{"compound": "orthorhombic SnCuCa", "space_group": "Imm2, orthorhombic", "system": "r2SCAN cell and atomic positions, with b > c > a", "method": "LAK", "product ρλ of resistivity and mean free path (constant mean free path, along a) [×10⁻¹⁶ Ω m²]": 16.2, "product ρλ of resistivity and mean free path (constant mean free path, along b) [×10⁻¹⁶ Ω m²]": 41.8, "product ρλ of resistivity and mean free path (constant mean free path, along c) [×10⁻¹⁶ Ω m²]": 38.3, "product ρλ of resistivity and mean free path (constant mean free path, from the conductivity's mean over directions) [×10⁻¹⁶ Ω m²]": 26.8}
{"compound": "orthorhombic Au₃Hf", "space_group": "Pmmn, orthorhombic", "system": "with lattice parameters ordered a < b", "method": "TASK", "remark": "not checked against measurements", "product ρλ of resistivity and mean free path (constant mean free path, along a) [×10⁻¹⁶ Ω m²]": 15.5, "product ρλ of resistivity and mean free path (constant mean free path, along b) [×10⁻¹⁶ Ω m²]": 9.49, "product ρλ of resistivity and mean free path (constant mean free path, along c) [×10⁻¹⁶ Ω m²]": 21.8, "product ρλ of resistivity and mean free path (constant mean free path, averaged over directions) [×10⁻¹⁶ Ω m²]": 13.9}
{"compound": "tetragonal Sn₅Li₂", "space_group": "P4/mbm, tetragonal", "system": "r²SCAN geometry", "method": "DFT-r2SCAN", "product ρλ of resistivity and mean free path (constant mean free path, along a) [×10⁻¹⁶ Ω m²]": 10.6, "product ρλ of resistivity and mean free path (constant mean free path, along c) [×10⁻¹⁶ Ω m²]": 10.1, "product ρλ of resistivity and mean free path (constant mean free path, from the conductivity's mean over directions) [×10⁻¹⁶ Ω m²]": 10.4}